1. CH<sub>3</sub>CH(CH<sub>3</sub>)OH* → CH<sub>3</sub>CH(CH<sub>3</sub>)O* + H*, Ru(0001), 1.9 chd nm⁻² precoverage, 1.59 nm² cell, chd: 1,3-cyclohexadiene: harmonic transition-state theory on rev-vdW-DF2 (remark: this method missed its lab check on clean surfaces' barriers; any barrier to entering the layer is left out; may be too fast, as any rise to the separated fragments isn't counted) log10 γ (reaction probability per gas-phase collision with the surface, no blocking by the layer, 300 °C) -0.2
2. H<sub>2</sub>O<sub>2</sub>* → 2 OH* on O-precovered Mo(110) (10.7 O/nm²), 1.12 nm² cell: harmonic transition-state theory on optB88-vdW//rev-vdW-DF2 (remark: the same calculation in rev-vdW-DF2 missed its lab check on clean surfaces' barriers; the layer has a lower arrangement that the search missed; any barrier to entering the layer is left out; no saddle, as the path falls straight to the products) log10 γ (reaction probability per gas-phase collision with the surface, no blocking by the layer, 300 °C) 0.0